Calculated properties

At the r2SCAN meta-GGA level, the (100) face of cubic Pt3CuBe4 in No. 229 shows a γ_surf of 1.8 J/m².

According to DFT (PBEsol), the (100) surface of ScTi5N3 in C2/m has a γ_surf of 1.7 J/m².

According to r2SCAN meta-GGA, the (10-16) face of hexagonal Ti3AlB4N2 in No. 194 has a γ_surf of 2.9 J/m².

According to r2SCAN meta-GGA, the (112) face of tetragonal Ta2NbW2Re4 in No. 139 has a γ_surf of 3.3 J/m².

At the r2SCAN meta-GGA level, the (100) face of cubic PaCoSn in No. 216 (no spin) (remark: may be polar) shows a γ_surf of 1.5 J/m².

At the r2SCAN+rVV10 level, the (001) face of tetragonal Pd4Pt5Bi in No. 139 shows a γ_surf of 1.5 J/m².

At the DFT (PBEsol) level, the (0001) face of rhombohedral Sc5Ta6N12 in No. 166 shows a γ_surf of 1.3 J/m².

According to r2SCAN meta-GGA, the (201) surface of Na3Li4SrAg2Mg2Te8 in C2/m has a γ_surf of 0.3 J/m².

At the r2SCAN meta-GGA level, the (101) face of orthorhombic RbScO2 in No. 19 (remark: perhaps lowered by a distortion) shows a γ_surf of 0.9 J/m².

According to DFT (PBEsol), the (11-20) face of rhombohedral Sc15VReRu8Pt7 in No. 160 has a γ_surf of 2.0 J/m².

At the r2SCAN meta-GGA level, the (100) face of tetragonal Co6AlGe in No. 123 shows a γ_surf of 2.0 J/m².

According to r2SCAN+rVV10, the (102) face of tetragonal Cu3Be3AlSiTe8 in No. 81 (remark: may be polar) has a γ_surf of 0.6 J/m².

According to r2SCAN meta-GGA, the (10-17) surface of CoAl2VO6 in R3 has a γ_surf of 1.2 J/m².

At the r2SCAN meta-GGA level, the (10-13) face of hexagonal YRh5 in No. 191 shows a γ_surf of 2.1 J/m².

According to r2SCAN meta-GGA, the (22-1) surface of YbGa7Al7SiAs16 in C2 has a γ_surf of 0.7 J/m².

At the r2SCAN meta-GGA level, the (010) face of orthorhombic ZnSiP2 (zinc silicon phosphide) in No. 29 (another cut) shows a γ_surf of 0.9 J/m².